First-principles data

r2SCAN run on BaCu2O2 in I-42d finished: net magnetic moment = 0.0 μB per atom
r2SCAN run on orthorhombic CdMn2Te4 in Imma finished: net magnetic moment = 1.1 μB per atom
r2SCAN+rVV10 run on monoclinic FeSbS3 in Pm finished: net magnetic moment = 0.0 μB per atom
HSE06 run on triclinic ZnS2O7 in P1 finished: net magnetic moment = 0.0 μB per atom
PBEsol run on tetragonal KMgAlH6 in I4/mmm finished: net magnetic moment = 0.0 μB per atom
HSEsol run on orthorhombic K2PtAs2 in Cmcm finished: net magnetic moment = 0.0 μB per atom
r2SCAN run on monoclinic RuReBr2Cl4 in C2/m finished: net magnetic moment = 0.0 μB per atom
r2SCAN run on tetragonal EuCuTeF in P4/nmm finished: net magnetic moment = 1.8 μB per atom